Calculations on Cs2PuI6 [Fm-3m] with r²SCAN+rVV10 yield a V/N of 45.3 A^3/atom.

Calculations on Hf6Co7Al16 [Fm-3m] with r²SCAN yield a V/N of 14.6 A^3/atom.